First-principles data

crystal; space group; case; functional; remark; result
Al3Sc; Pm-3m; randomly distributed Si_Al substitutional defects, 4% of Al sites, equivalent to 2.9 per 100 total lattice sites; PBEsol; -; "minimum Si–Si nearest-neighbor distance 3.02 Å; minimum interatomic distance r_min for Si-Sc pairs 2.78 Å; minimum interatomic distance r_min for Si-Al pairs 2.81 Å; minimum Sc–Sc nearest-neighbor distance 3.85 Å; minimum interatomic distance r_min for Sc-Al pairs 2.81 Å; minimum Al–Al nearest-neighbor distance 2.83 Å"
Co2Si; Pnma; randomly placed Co vacancies, 12.0 per 100 lattice sites, or 18% of the Co sites, begun with parallel moments; PBEsol; a cell changed shape, which a film might not allow; "minimum Si–Si nearest-neighbor distance 2.55 Å; minimum interatomic distance r_min for Si-Co pairs 2.16 Å; minimum Co–Co nearest-neighbor distance 2.33 Å"